(001) rock-salt TiC surface, film thickness 6.4 Å by PBEsol -> mean nearest-neighbour (NN) spacing 2.113 angstrom, film thickness measured between the outermost atomic centers 4.342 angstrom, shortest interatomic distance d_min 2.076 angstrom
In5PAs3Sb [Cm, No. 8], neutral antisite Sb on the As sublattice (Sb_As) (site 1 of 3), supercell size: 30 atoms, reference: pure elements by PBE+D3 (remark: doubtful: it includes the strain energy of another functional's geometry) -> E_f 0.5 eV
AuInSeTe [R3m, No. 160] by PBE -> lattice parameter a 4.535 angstrom, unit-cell edge length c 21.82 angstrom
Al2Ga2P3As [Cm, No. 8] by PBE -> ΔH_mix relative to Ga4P3As (Cm) and Al4P3As (Cm) 6.193 meV atom⁻¹
NaCl-type AlAs by optB88-vdW -> density of states at the Fermi level 0.389 states/eV per atom, mean magnitude of the group velocity on the Fermi surface 7.019 10⁵ m/s
cadmium antimonide (CdSb) [Pbca, No. 61], (001) face, film thickness 12.8 Å by MACE-MPA-0+D3(BJ) (machine-learned potential) -> surface energy 0.5 J/m²
titanium niobium germanide (TiNbGe4) [F222, No. 22], neutral Ge-site vacancy (V_Ge) (14-fold site), supercell size: 36 atoms, reference: pure elements by PBEsol -> E_f 1.5 eV
(001) K3SbS4 surface [I-43m, No. 217], film thickness 19.2 Å by PW91 -> ionization potential (IP) 5.5 eV
tantalum niobium carbide (Ta2NbC3) [Immm, No. 71] by PBE -> V/N 11 Å³ per atom
(0001) C40 TaSi2 surface [P6422, No. 181], film thickness 10.9 Å by PBE -> mean density of states in a window of roughly ±0.2 eV centred on E_F 0.704 states/eV per atom
Cu-Al compound CuAl3 [R-3m, No. 166], (010) face, film thickness 4.2 Å by PBE -> work function φ 4.4 eV
WSeS [P-1], P substituting for Se (site 1 of 2), 1 in 8 by PBE+D3(BJ) -> energy of substitution 1.2 eV